ζ-Nb2O5, Na replacing Nb (Na_Nb) / DFT (r2SCAN) (remark: this charge state isn't settled) / nearest-neighbour Na–O distance, charge state +4 2.15 angstrom / Na displacement from the ideal lattice site, charge state +4 0.06 angstrom / nearest-neighbour Na–O distance, charge state +1 2.14 angstrom / Na displacement from the ideal lattice site, charge state +1 0.28 angstrom
cubic scandium(III) oxide in Ia-3, substitutional Na on the Sc site, substitutional site 8a, coordination number 6 with O ligands, mean bond length at the site 2.12 Å / hybrid DFT (HSE06) / nearest-neighbour Na–O distance, charge state -2 2.31 angstrom / Na displacement from the ideal lattice site, charge state -2 0.01 angstrom